At the CCSD(T)//ωB97X-D3(BJ) level, the gas-phase dissociation CClI → CI + Cl (remark: not checked against measurements) shows a bond strength (BDE, 0 K) of 3.33 eV.

According to r2SCAN with HSE06 band edges, interstitial H in ceria (CeO2) [Fm-3m] (remark: not checked against measurements) has a most positive stable charge of 1 e and a lowest charge state that is stable of -1 e.

At the rev-vdW-DF2 level, the surface reaction Ta(CH3O)2N(ads) + H(ads) → Ta(CH3O)N(ads) + CH3OH(ads) on N-terminated ε-TaN(10-11) (remark: the saddle is only one stage's, and another may be higher; DFT didn't follow the whole path) shows a Ta-O bond length in the transition state (breaking bond) of 2.25 angstrom, a length of the forming O-H bond in the transition state of 1.19 angstrom, a magnitude of the imaginary vibrational wavenumber at the saddle point, slab kept rigid of 1026 1/cm, a net QTAIM charge on the adsorbate in the transition state of -0.24 e and a ZPVE correction to the forward barrier height of -0.09 eV.

According to optB88-vdW//rev-vdW-DF2, cyclo[CH(SiH2)CHCHCHCH]* → C5H5* + SiH2* on the Si-terminated IrSi(011) surface (b < a < c) (remark: the same calculation in rev-vdW-DF2 missed its lab check; the saddle is mainly another motion than the bond's breaking) has a forward activation barrier from the adsorbed reactant of 0.61 eV.

According to DD-r2SCAN, a Se dopant on an O site in monoclinic Ga2O3 (most stable geometry for each charge state) (remark: not checked against measurements) has a ΔV_rel (q = +2, E_F = E_V) of 13.3 Å³, a relaxation volume in charge state +2 with the Fermi level at the conduction band minimum of 27.7 Å³, a dΔE_f/dε for (001) in-plane biaxial strain (positive in tension), q = +2, ε_F = 0 at the VBM of -126 meV/% and a strain derivative of the defect formation energy under uniaxial tension along [100], charge state +2, Fermi level at the VBM of 21 meV/%.

At the ωB97X-D3(BJ) level, gaseous SeH(NEtMe)⁺ (doublet, cation of: (ethylmethylamido)hydridoselenium) (remark: the ion is at best metastable) shows a distance from the selenium centre to a ligand hydrogen atom of 1.470 angstrom, a r(Se-N) of 1.781 angstrom and a H–Se–N interatomic angle of 94 °.

According to a collision-limit estimate on ωB97M(2)//PBE0-D3(BJ), the gas-phase reaction CoF2 → CoF + F (remark: not checked against measurements) has an upper-limit estimate of log10(k_∞ / s⁻¹) at T = 200 °C of -40.3, an upper-limit estimate of log10(k_∞ / s⁻¹) at T = 300 °C of -30.4 and an upper-limit estimate of log10(k_∞ / s⁻¹) at T = 400 °C of -23.4.

According to LDA, polar orthorhombic (Pca21) HfO2 with Gd on 12.5% of the cation sites and compensating vacancies on 3.12% of the O sites ((001) thin film under -2% biaxial strain, one quasirandom Hf28Gd4O62 supercell) (remark: not checked against measurements; 4f levels left out) has a calculated electronic band gap (counting any defect levels) of 3.84 eV.

At the r2SCAN level, an O vacancy near the interface of amorphous HfO2 on amorphous In3GaZn2O8 (0.5 Å into the amorphous In3GaZn2O8 from interface 2, total charge 0, reaction: the O vacancy + H2 → 2 H on its cations) (remark: one path at one site in one model; may include a change elsewhere in the stack; not checked against measurements) shows a formation energy of the final state from the neutral site and gas-phase H2 of 0.57 eV.

At the DD-PBE0 on HSE06 geometries level, an O dopant on a N site next to a P dopant on a Si site in β-Si3N4 [P63/m, no. 176] (charge +1, spin 1/2, on the N site with 3 Si at a mean 1.73 Å, about Cs symmetry, nucleus: P with 3 N at 1.65 to 1.66 Å, part of the defect and with the most spin) (remark: this charge is never the stable one) shows a local spin population from Voronoi analysis of 0.534 electrons.

At the rev-vdW-DF2 level, CCHCHC(C)CHC adsorbed on Ir(111) shows a net Bader charge of the adsorbate of -0.96 e, a ΔWF on adsorption, 1.03 nm² per adsorbate of -0.97 eV and a highest harmonic vibrational frequency of the adsorbate of 3082 1/cm.

According to RPBE//rev-vdW-DF2, CH3CC adsorbed on W(110) (remark: the same calculation in rev-vdW-DF2 missed its lab check) has a ΔE_form (ref. CH4(g) and H2(g)) of 2.05 eV.

According to r2SCAN ΔSCF on r2SCAN+rVV10 geometries, a surface Zn atom (bonded to 4 O; 1.2 Å below the adsorbate-free surface's top heavy atom; one of 3 alike) beside reacted AlMe2Cl (split into C2H6Al (on O) and Cl (on Zn)) on hydroxylated w-ZnO(0001) with a bridging OH coverage of 5.6 nm⁻² (adsorbed at a surface density of 0.92 × 10¹⁴ per cm²) (remark: its lab check passed, but had no case like this; the slab has an unscreened polarization field; the slab's own field lowers the top's lines by roughly 0.2 eV against the substrate's; other products may be lower) has a zinc 2p3/2 core-electron binding energy shift (ΔCEBE) from the same level in the substrate of 0.49 eV and a Zn 2p3/2 initial-state shift vs. the substrate line of 0.21 eV.

According to PBEsol, Ir2ZnB2 [I4/mmm, no. 139] (r2SCAN-optimized geometry) has an average Fermi velocity of 6.04 ×10⁵ m/s.

At the ωB97M-V//ωB97X-D3(BJ) level, Br-atom loss on electron ionization of gaseous CF2BrI (products: CF2I⁺ + Br + 2 e⁻) shows a 0 K thermochemical threshold energy of 10.68 eV.

According to rev-vdW-DF2 on r2SCAN+rVV10 geometries, the reaction Si-O + HCl → Si-Cl + H-O of one molecule with one Si-O bond in Si30C10O55H30 model of organosilicate glass (SiCOH) with a methyl-to-silicon ratio of 1:3 (a single typical 1.63 Å bond between the attacked Si (bound to 3 O, 1 C) and the leaving O (bound to 2 Si, bond angle 144°)) (remark: barely checked against measurements; the glass is a bond-switching model; probably about 0.2 eV too low, to judge by coupled cluster on molecules; the highest of 2 saddles) has a barrier height ΔE‡ relative to the infinitely separated molecule and glass of 1.53 eV and an E_act with respect to the molecule's most favorable state next to the bond of 1.22 eV.

According to PBE0-D3(BJ)/SMD//B3LYP-D4 with no outer waters, the aqueous conversion of [Ni(C4H4O5)(H2O)5] (octahedral, triplet, ligand bound by 1 carboxyl O, protonated at alcohol O) to [Ni(C4H4O5)(H2O)4] (octahedral, triplet, ligand bound by 1 alcohol OH and 1 carboxyl O, protonated at coordinated alcohol O) (balanced by liquid water; ligand, in any protonation state: L-malate) (remark: not checked against measurements) has a standard Gibbs free energy change at 25 °C of 6.3 kJ/mol.

At the HSE06-D3//r2SCAN+rVV10 level, MeCHO adsorbed on dried amorphous SiO2, with strained, exposed Si and 1.4 free OH per nm² (coverage 0.69 per nm², reacted: its O on 1 Si, 1 of its C on 1 O, inserted into a surface bond, and in the surface 1 Si-O bond opened) (remark: the same calculation in r2SCAN+rVV10 missed its lab check; one small patch, and a learned potential made the glass; the surface is metastable, as it has a lower form; other products may be lower) shows a reactive adsorption energy relative to the gas-phase molecule (negative = exothermic) of -2.45 eV.

According to r2SCAN, oxygen vacancy containing a single hydrogen atom, low-density amorphous InGaZnO4, 4.75 g/cc (q = +1, d(H–Ga) = 1.63 Å, d(H–In) = 2.15 Å, d_min(H···O) = 2.79 Å) (remark: a learned potential made the glass; this method's wavenumbers just missed their lab check) has a largest harmonic wavenumber of the hydrogen vibrations of 1645 1/cm and a Bader charge on H of -0.47 e.

At the r2SCAN-D4//ωB97X-D3(BJ) level, gaseous MnI(CO) (name: carbonyliodomanganese) (remark: not checked against measurements; an electronic state is unsure; not a one-electron transition, so may not be a spectrum's first strong band; probably a little low, as the bonds to iodine come out too short) shows an E(neutral) − E(anion) with both at the neutral equilibrium geometry of 1.25 eV.

According to PBEsol ΔSCF on r2SCAN+rVV10 geometries, a Zr atom (bonded to 3 N and C, and to 3 O of the surface) of intact adsorbed ZrCp(NMe2)3 on pristine α-Al2O3(0001) (adsorbed at a surface density of 0.73 × 10¹⁴ per cm²) (remark: not checked against measurements; partly dissociated, with a bond stretched by over 18%; at best metastable, as a reacted form is lower; less sure for a transition metal in a compound) has a core-level Zr 3d5/2 binding-energy shift (relative to Zr bonded to 3 N and 5 C in gaseous ZrCp(NMe2)3) of 1.24 eV.

At the optB88-vdW on rev-vdW-DF2 geometries level, an ordered monolayer of the phosphonic acid C4H11O3P (R-PO(OH)2 → RPO3H* + ½ H2, R = butyl) on bare (111)-oriented copper surface (remark: this kind of calculation missed its lab check) shows a packing density with the lowest energy per molecule among 3.64, 4.55 and 5.21 of 4.55 molecules/nm².

According to r2SCAN+rVV10 with HSE06 band edges, a Sn dopant on a Ge site in orthorhombic GeSe (growth conditions chosen to minimise the dopant's formation energy, chemical potentials of -0.51 eV (Sn) and 0 eV (Ge) referenced to the elements) (remark: not checked against measurements) has a formation energy in the 0 charge state with the Fermi level at the valence band maximum of 0.03 eV and a ΔH_f (E_F = E_VBM + E_g/2) of 0.03 eV.

According to rev-vdW-DF2, Br in place of one Rh atom in the top plane of the stepped Rh(211) surface (Br relaxes off the site) (remark: this method missed its lab check on pure metals) has a Br-for-Rh substitutional energy with μ(Br) = E(HBr, gas) − ½E(H2, gas) and μ(Rh) = E(solid Rh) per atom of -1.56 eV and an E_seg (vs. equivalent site 4.5 Å deep, negative when this site is preferred) of -4.74 eV.